Task: estimate the r2SCAN result for interstitial H at the RuAl(110)/Ti-terminated TiN(111) interface (lowest-energy site, one solute atom per 1.64 nm², 13:21 surface unit cell match, twist angle 11.3°, TiN strain 1.7% and -1.2%) (remark: an idealized interface, with no sites tried inside the TiN).
Answer: distance from the H solute to the nearest Ru atom 1.73 Å, distance from the H solute to the nearest Ti atom 1.95 Å, Bader partial charge of the H impurity atom -0.57 e and Voronoi volume of the H solute 9.3 Å³

Q: What does r2SCAN give for hydrogen at the (10$\bar{1}$2)[1$\bar{2}$10] symmetric tilt grain boundary in hcp ruthenium (preferred segregation site, areal solute density 1/0.69 nm⁻²)?
A: The distance from the H solute to the nearest Ru atom is 1.91 Å, the Bader partial charge of the H impurity atom is -0.23 e and the Voronoi volume of the H solute is 8.1 Å³.